Crystal, Symmetry, System, Functional, Remark, Result
ordered Hf₀.₅Zr₀.₅O₂, #7, "substitutional Sb on the Hf site, polar orthorhombic phase, Hf and Zr in alternate (001) planes, charge -2, spin 1/2, about C1 symmetry, nucleus: Sb with 5 O at 2.04 to 2.45 Å, part of the defect, 3.32 Å from the atom with the most spin", hybrid DFT (HSE06), "this charge is never the stable one; a lower, rearranged state exists", f-electron spin density integrated over the atomic PAW sphere 0.001 electrons
2H-WS2, P63/mmc, interstitial Ru, r²SCAN+rVV10, the spin is unsure; a lower state may be missing, "unpaired-electron count n_unp at a net charge of +2 0.0; unpaired-electron count n_unp at a net charge of -1 1; unpaired-electron count n_unp at a net charge of -2 0.0; m_loc(Ru), q = -1, PAW-sphere projection 0.40 μB"
wurtzite gallium nitride, #186, "O interstitial, charge +1, 1 unpaired electron", PBEsol (partly with r²SCAN force constants) + T-matrix, "not checked against measurements; the defect's scattering is probably a little low; a weak resonance can come from the cell's size; leaves out scattering by the defect's spin or reorientation; from a small supercell, whose images affect the defect strongly", resonance frequency for phonon scattering 3.4 THz
bare TiC(100) surface, -, "reaction HfCl4 → HfCl3* + Cl*, 1.21 nm² cell, gas at 10 Pa", transition-state theory on optB88-vdW//r²SCAN+rVV10, r2SCAN+rVV10 missed its lab check on sticking probabilities, "Arrhenius activation energy at 250 °C, relative to the adsorbed state 1.59 eV; log10[k(250 °C)/s⁻¹] for the adsorbed precursor state reacting -1.6; log10 of the back-reaction rate constant in s⁻¹ at 250 °C 11.1; lg(r_f / s⁻¹) per site, reverse reaction excluded, T = 250 °C -1.6"
"a rearranged form of amorphous InGaZnO4 with OH, after adsorbing 5.2 HCl per nm²", -, 1.16 nm² cell, r²SCAN+rVV10, "a rebuilt layer, which a real surface needn't reach; from a provisional projection; one patch of a glass that a learned potential made", average ICOHP of the H-O bonds for added H coordinated to 1 O -9.09 eV; mean H-O bond order (ICOBI) for added H bonded to 1 O 0.74
slab of Pca2_1 Hf₀.₅Zr₀.₅O₂(111) in contact on both sides with the (111) surface of short-circuited rhodium electrodes, -, "6 cation planes thick, ordered alloy, fcc Rh strained to fit the film, abrupt single-domain model, polarization counted from cubic fluorite, polarized from bottom to top, with one O vacancy in the outermost layer at the top interface, one per 45 Å², neutral cell", PBEsol on r²SCAN+rVV10 geometries, not checked against measurements, "uncorrected energy cost of creating a vacancy, taking O₂ at 0 K as the reference state 3.30 eV"
gas-phase unimolecular decomposition of the SiH₃(NCO) cation to the SiH₃ cation and neutral NCO, -, -, ωB97M-V//ωB97X-D3(BJ), not checked against measurements, ΔE_diss(0 K) 2.18 eV
polar orthorhombic (Pca21) HfO2 with Sc on 6.25% of the cation sites and compensating vacancies on 1.56% of the O sites, -, "(001) film at -2% biaxial strain, one quasi-random Hf30Sc2O63 cell, single domain, axis 1 the long one and 3 along the polarization as counted from fluorite", r²SCAN+rVV10, not checked against measurements, "d33,eff of a clamped film along the film normal -1.57 pm/V"
AlTi₂N, #194, "Si diffusing by the vacancy mechanism, on Al's site, paired with a vacancy of Al", DFT (r2SCAN), not checked against measurements; activation energies built on it missed their lab check, "migration barrier within the (001) plane 0.83 eV; highest saddle-point energy for solute jumps, relative to the most stable solute–vacancy pair 0.61 eV"
Re₄YSi₂, #136, r2SCAN structure, LAK, -, "resistivity–mean free path product for transport along a, constant-λ approximation 23.1 ×10⁻¹⁶ Ω m²; ρλ along the c axis at constant λ 11.0 ×10⁻¹⁶ Ω m²; resistivity-mean free path product ρλ in the constant-λ approximation (from the orientationally averaged conductivity) 16.9 ×10⁻¹⁶ Ω m²"
cubic zinc sulfide, -, "substitutional As on the S site, with the pure elements as reservoirs", r²SCAN with HSE06 band edges, not checked against measurements, defect formation energy with E_F halfway between the VBM and CBM 2.33 eV; favoured charge state with the Fermi energy at the middle of the band gap -1 e
the reaction SiH2Cl2* → SiH2Cl* + Cl* on Si-terminated CoSi2(111), -, -, harmonic transition-state theory on RPBE//rev-vdW-DF2, -, "300 °C reverse rate constant per site at unit coverages, log10(k/s⁻¹) 0.6; log10 of the reactive uptake coefficient per gas-surface collision at T = 300 °C -14.3"
F-43m GaAs with [Te_As] = 1.4×10²¹ cm⁻³ (6.25% of As sites), -, "periodic array of neutral dopants, at the undoped r2SCAN lattice, no spin-orbit coupling", DFT (r2SCAN), the same calculation in HSE06 missed its lab check, computed band gap change of the undoped host at the same electron concentration in a jellium background -0.008 eV
complex of substitutional Ge_B and a neighboring H adatom in an isolated h-BN monolayer, -, -, hybrid DFT (HSE06), depends on the cell's size; not checked against measurements, "association energy (neutral pair from neutral constituents, energy cost of separating the pair) 3.59 eV"
β-Si3N4, P63/m, "Fe on Si's site, charge -2, spin 2, about Cs symmetry", r²SCAN on HSE06 geometries, -, total spin population on the Fe atoms 3.49 electrons; total spin population on the N atoms 0.42 electrons; total spin population on the Si atoms 0.10 electrons
SiN* → N* + Si* on Rh(211), -, -, harmonic transition-state theory on RPBE//rev-vdW-DF2, -, "log₁₀ of the forward rate constant k_f (s⁻¹) at 200 °C 5.5; log₁₀ of the forward rate constant k_f (s⁻¹) at 300 °C 6.9; log₁₀ of the forward rate constant k_f (s⁻¹) at 400 °C 7.8; 300 °C reverse rate constant per site at unit coverages, log10(k/s⁻¹) 1.9"